The reaction Ga-O + NH3 → Ga-NH2 + H-O of one molecule with one Ga-O bond in amorphous InGaZnO4 (at one 1.85 Å bond picked for a low product, with the attacked Ga bonded to 5 O, and the leaving O to 1 Ga and 2 In at angles of 97° and 150° to the bond, at the transition state) was studied in r2SCAN+rVV10 (remark: a learned potential made the glass; other bonds change too; the attacked bond doesn't fully break), where its attacked-Ga Bader charge equals 1.94 e, its Bader effective charge of the departing O atom equals -1.31 e, its atoms-in-molecules (AIM) net charge of the molecule's nitrogen equals -1.40 e and its QTAIM charge of the transferred H atom equals 0.53 e. The reaction Ga-O + HF → Ga-F + H-O of one molecule with one Ga-O bond in amorphous phase of Ga2O3 (single 1.84 Å bond screened for a low-energy TS, first shell of attacked Ga: 4 O, of leaving O: 3 Ga at 94° and 118° to the bond, molecule at the site but not yet reacted) was studied in r2SCAN+rVV10 (remark: a learned potential made the glass), where its attacked-Ga Bader charge equals 1.92 e, its Bader effective charge of the departing O atom equals -1.28 e, its atoms-in-molecules (AIM) net charge of the molecule's fluorine equals -0.82 e and its QTAIM charge of the transferred H atom equals 0.73 e.